Calculated properties

1. TaNb3 [P2/m]: PET-MAD-S 1.6 (machine-learned potential) enthalpy of formation 0.00 eV atom⁻¹
2. YCuGe [P63mc]: r²SCAN (remark: doubtful) enthalpy of formation -0.78 eV atom⁻¹
3. Sr2LiO2Br [R-3m]: r2SCAN+D4 (remark: doubtful: it includes the strain energy of another functional's geometry) enthalpy of formation -2.58 eV atom⁻¹
4. Hf2MoSb [P4/mmm]: GGA-PBEsol enthalpy of formation -0.32 eV atom⁻¹
5. K5CuO4 [C2/m]: r2SCAN-L enthalpy of formation -1.08 eV atom⁻¹
6. Sb2OSTe [C2/m]: HSE06+D3(BJ) enthalpy of formation -0.57 eV atom⁻¹
7. HgMg3S2Se2 [Pmm2]: rSCAN enthalpy of formation -1.22 eV atom⁻¹
8. InBP2 [R3m]: LDA (remark: doubtful: it includes the strain energy of another functional's geometry) enthalpy of formation 0.14 eV atom⁻¹
9. AgInSeTe [R3m]: HSE (remark: doubtful: it includes the strain energy of another functional's geometry) enthalpy of formation -0.42 eV atom⁻¹
10. CdPbN2 [I-42d]: PET-MAD-S 1.6 (machine-learned potential) enthalpy of formation 0.56 eV atom⁻¹
11. Ta2In [I4/mmm]: HSE enthalpy of formation 0.05 eV atom⁻¹
12. MgSeO4 [I-4]: r2SCAN+D3(BJ) enthalpy of formation -1.53 eV atom⁻¹ [experiment: MgSeO4 (phase not stated): formation enthalpy -968.51 kJ/mol, or -1.673 eV/atom (298 K)]
13. KInO2 [P-3m1]: GGA-PBEsol enthalpy of formation -1.62 eV atom⁻¹
14. Co4S3OCl4 [P3m1]: r2SCAN+rVV10 enthalpy of formation -0.77 eV atom⁻¹
15. KGeF3 [P21/m]: SevenNet-l3i5+D3(BJ) (machine-learned potential) enthalpy of formation -2.55 eV atom⁻¹
16. BeMg2O3 [Imm2]: mBEEF enthalpy of formation -2.84 eV atom⁻¹
17. Ca4N2BrI [R-3m]: TM enthalpy of formation -1.44 eV atom⁻¹
18. ScSb3Se4S2 [Pm]: HSE06+D3(BJ) enthalpy of formation -0.76 eV atom⁻¹
19. MgAl2SnAs4 [I-42m]: optB86b-vdW enthalpy of formation -0.38 eV atom⁻¹
20. Au3SbSeTe3 [R3m]: r2SCAN+D3(BJ) enthalpy of formation 0.07 eV atom⁻¹
21. Sr2Zn3HgAl4 [Amm2]: GGA-PBEsol enthalpy of formation -0.32 eV atom⁻¹
22. BaPb2O3 [C2/c]: MACE-MPA-0 (machine-learned potential) enthalpy of formation -1.75 eV atom⁻¹
23. Heusler TaRu2Al [Fm-3m]: BLYP enthalpy of formation -0.73 eV atom⁻¹
24. HfZr3Sb2 [P1]: GGA-PBEsol enthalpy of formation -0.66 eV atom⁻¹